## TaSi$_{2}$C$_{3}$ (Cm, No. 8), Ta-site Hf (site 2 of 2), 1/6 substitution
r²SCAN results
substitution energy E$_{sub}$: -0.87 eV

## CuBiO2 (P-1), Ni substituting for Cu (site 2 of 2), 1 in 6
r²SCAN+rVV10 results
substitution energy E$_{sub}$: 0.46 eV

## ZnCa (P6$_{3}$/mmc, No. 194), Zn-site Mg (site 2 of 2), 1/16 substitution
PBEsol results
substitution energy E$_{sub}$: 0.75 eV

## SnGe$_{2}$Te$_{3}$ (Cm, No. 8), Ge-site Li (site 4 of 4), 1/12 substitution
HSE06 results
remark: doubtful: it includes the strain energy of another functional's geometry
substitution energy E$_{sub}$: -1.57 eV

## PdSe (P42/m), Y substituting for Pd (site 1 of 3), 1 in 16
GAM results
substitution energy E$_{sub}$: -2.46 eV

## wurtzstannite copper zinc silicon selenide, Si-site Bi, 1/4 substitution
r²SCAN+rVV10 results
substitution energy E$_{sub}$: 1.61 eV

## Hf5Ti2C7 (P-1), P substituting for C (site 2 of 4), 1 in 14
MS-PBEl results
remark: doubtful: it includes the strain energy of another functional's geometry
substitution energy E$_{sub}$: 0.89 eV

## ZnCdMgO$_{3}$ (C2/m, No. 12), Mg-site Ag, 1/6 substitution
r²SCAN+rVV10 results
remark: doubtful: it includes the strain energy of another functional's geometry
substitution energy E$_{sub}$: 6.04 eV